When NaLiGe2Ta2O10 (C2) (under 8 GPa) is calculated with DFT (PBEsol), the longest Ta bond length in the first coordination shell is 1.997 Å and the volume strain ε_V is -8.253 %. We ran DFT (PBEsol) on Ta3NbO10 (Amm2) (-0.8% biaxial strain in the (001) plane) and found that its longest Ta bond length in the first coordination shell is 1.982 Å and its lattice strain perpendicular to the (001) planes is 0.566 %. When HfTa2C3 (Immm) is calculated with DFT (PBEsol), the longest Ta bond length in the first coordination shell is 2.244 Å. When TiTa2Si6 (C222) (-0.8% uniaxial strain along [100]) is calculated with DFT (PBEsol), the longest Ta bond length in the first coordination shell is 2.752 Å and the average Poisson strain is 0.109 %. We ran DFT (PBEsol) on TaNbO5 (Pm) (+1.2% (001) biaxial strain) and found that its longest Ta bond length in the first coordination shell is 2.147 Å and its lattice strain perpendicular to the (001) planes is -0.761 %. When TaMo3S6Se2 (Pm) (-2% (001) biaxial strain) is calculated with PBE+D3(BJ), the longest Ta bond length in the first coordination shell is 2.555 Å and the lattice strain perpendicular to the (001) planes is 0.716 %. When TaMo3Se8 (Imm2) (-0.5% (010) biaxial strain) is calculated with PBE+D3(BJ), the longest Ta bond length in the first coordination shell is 2.563 Å and the lattice strain perpendicular to the (010) planes is 0.209 %. When TaTi3Si4 (Pmmm) (+3% biaxial strain in the (001) plane) is calculated with DFT (r2SCAN), the longest Ta bond length in the first coordination shell is 2.912 Å and the lattice strain perpendicular to the (001) planes is -2.965 %. When LaScTa2O8 (Cm) (uniaxial strain ∥ [100]: -1%) is calculated with DFT (PBEsol), the longest Ta bond length in the first coordination shell is 2.142 Å and the average Poisson strain is 0.184 %. We ran DFT (LDA) on Ta2O5 (Pbam) (-1.2% biaxial strain in the (010) plane) and found that its longest Ta bond length in the first coordination shell is 2.022 Å and its lattice strain perpendicular to the (010) planes is 0.650 %. When ordered Ta0.5Nb0.5B (Amm2) is calculated with DFT (PBEsol), the longest Ta bond length in the first coordination shell is 2.557 Å. When TaTi3Si2Ge2 (Pmmm) (uniaxial strain ∥ [010]: +3%) is calculated with DFT (r2SCAN), the longest Ta bond length in the first coordination shell is 2.991 Å and the average Poisson strain is -0.574 %.